Simulation summary

| Compound | Space group | System | Theory | Remark | Effective mass of electrons [m₀] | measured |
|---|---|---|---|---|---|---|
| monoclinic Ge2H12Ga2N2 | P2_1/c, no. 14 | - | HISS | - | 1.05 | - |
| monoclinic AgNCO | P2_1/m, no. 11 | 1.5 GPa | r2SCAN+D3(BJ) | - | 1.54 | - |
| trigonal ordered Al0.5In0.5CrO4 | P-3m1, no. 164 | - | r²SCAN | doubtful | 1.43 | - |
| orthorhombic Ba3Ti2O7 | Imm2, no. 44 | - | r²SCAN | doubtful: two programs disagree under PBEsol | 0.92 | - |
| monoclinic ordered K2PtTe1.5Se0.5 | Cm, no. 8 | - | AM05 | doubtful | 0.40 | - |
| CrBrI2 | Amm2 | - | HSE06 | not the ground state; doubtful | 0.69 | - |
| monoclinic Bi3SbS3 | P2_1/m, no. 11 | biaxially strained by +2% in the (100) plane, cell otherwise fixed | LDA | - | 0.18 | - |
| Mg4SnSiO8 | P3m1 | -2% uniaxial strain along [1-100] | LDA | - | 0.41 | - |
| monoclinic ordered Mg2SeI1.5Br0.5 | Cm, no. 8 | - | HSE06+D3(BJ) | doubtful | 0.37 | - |
| trigonal In4Ga2Se5S | P3m1, no. 156 | 2 GPa | LDA | doubtful: the gap is so narrow that the bands may be inverted | 0.06 | - |
| cubic Rb2SiH6 | Fm-3m, no. 225 | under biaxial strain of -2% in the (111) plane | vdW-DF2 | - | 0.44 | - |
| orthorhombic ordered Cd0.5Hg0.5S | Pna2_1, no. 33 | under biaxial strain of -0.75% in the (001) plane | PBEsol | doubtful: the gap is so narrow that the bands may be inverted | 0.04 | - |
| orthorhombic ordered Zr0.5Ti0.5O2 | Pmmm, no. 47 | - | r²SCAN | doubtful | 0.96 | - |
| monoclinic ordered GeSe0.75Te0.25 | Pm, no. 6 | uniaxially strained by -1.6% along [010] | r2SCAN+rVV10 | doubtful | 0.28 | - |
| trigonal LaHfPO6 | P312, no. 149 | - | HSE12s | - | 0.61 | - |
| triclinic SrAg2SiO3Se | P1, no. 1 | - | TPSS | - | 0.24 | - |
| orthorhombic AgZn2GaS4 | Ama2, no. 40 | - | r2SCAN-L | - | 0.17 | - |
| orthorhombic Na2TlInCl4 | Imma, no. 74 | using the Na2TlInBr4 cell parameters | r²SCAN | - | 0.63 | - |
| trigonal NaCrSe2 | P-3m1, no. 164 | - | PBEsol+U+SOC | - | 0.35 | - |
| rhombohedral LiVSe2 | R3m, no. 160 | - | M11-L | - | 1.00 | - |
| hexagonal SrHOBr | P6_3mc, no. 186 | - | mBEEF | - | 0.40 | - |
| CO2 | P42/mnm | - | optB88-vdW | - | 0.74 | - |
| trigonal RaMgSbH | P3m1, no. 156 | - | r²SCAN | - | 0.29 | - |
| trigonal Sc2GaF9 | P-3m1, no. 164 | -3.6% strain along [0001], no Poisson relaxation | LDA | doubtful: differences from other cells or methods may come from unequal k-meshes, smearings or other settings | 3.74 | - |
| monoclinic C6H4ClNO | P2_1, no. 4 | under biaxial strain of +1% in the (100) plane | rev-vdW-DF2 | doubtful | 3.92 | - |
| CdZn4S2Se3 | R3m | +1.2% biaxial strain in the (0001) plane | r²SCAN | - | 0.14 | - |
| 15R-zinc(II) sulfide | - | sheared by +0.75% between the [1-100] and [11-20] axes | PBEsol | - | 0.17 | unstrained ZnS (phase not stated): electron mass 0.28 m_e (at Γ) |
| tetragonal ordered NaMgAs0.5P0.5 | P-4m2, no. 115 | - | PBEsol+D3 | - | 0.11 | - |
| tetragonal sodium lanthanum titanate | P4/mmm, no. 123 | - | LDA | - | 0.56 | - |
| trigonal ordered LuIn0.5Ga0.5CO | P3m1, no. 156 | - | PBEsol | - | 0.27 | - |
| LiScNiSi | F-43m | - | r²SCAN | - | 0.84 | - |
| monoclinic ordered In0.375Ga0.5Al0.125P | Pm, no. 6 | sheared by +6.75% between the [100] and [010] axes | PBEsol | - | 0.12 | - |